Computed values

[HSE06-D3(BJ)//r²SCAN+rVV10] amorphous TiO2 surface bearing 4.1 OH groups per nm², reaction [C6H6N]* + MoCl5 → Cl* + [C6H6N]MoCl4 at a full inhibitor layer of aniline (bound by aniline + OH* → C6H6N* + H2O; 2.7 per nm²), lateral cell area: 1.46 nm² (remark: not checked against measurements; one patch of a glass that a learned potential made): reaction energy (from the separated reactants to the separated products) = -0.63 eV
[RPBE//rev-vdW-DF2] the reaction BHBr2* → BHBr* + Br* on W(110) (remark: not checked against measurements): reaction energy (each species adsorbed separately) = -1.08 eV
[rev-vdW-DF2] the reaction CCCHCHCHCHCHO* + O* → CCCHCHCHCHCO* + OH* on Cu(111) (remark: not checked against measurements): reaction energy (each species adsorbed separately) = 0.03 eV
[RPBE//rev-vdW-DF2] the reaction NH3* + Cl* → NH2* + HCl* on Si-terminated C49-TiSi2(021) (axes a < c < b) (remark: not checked against measurements): reaction energy (each species adsorbed separately) = 0.43 eV
[rev-vdW-DF2] CH3C(CH2)OH(a) → CH3C(CH)OH(a) + H(a) on the (110) face of CsCl-prototype RuSi terminated by both Ru and Si (remark: not checked against measurements): reaction energy (each species adsorbed separately) = 0.36 eV
[RPBE//rev-vdW-DF2] NH(ads) → H(ads) + N(ads) on Rh(111) at 7.9 nm⁻² NH precoverage, simulation cell of 1.01 nm² in the surface plane (remark: not checked against measurements): reaction energy (each species adsorbed separately) = 0.36 eV
[rev-vdW-DF2] reaction MoCp(CO)2(NO)* + O* → Mo(cyclo[CCHCHCHCH])(CO)2(NO)* + OH* on Mo(110) (remark: this method puts whole depositions too far uphill; a ligand is bound by another atom than usual): reaction energy (each species adsorbed separately) = 0.88 eV
[r²SCAN+rVV10//rev-vdW-DF2] SiF* + H* → HF* + Si* on CoSi2 (111), Si-terminated surface (remark: not checked against measurements): reaction energy (each species adsorbed separately) = 2.06 eV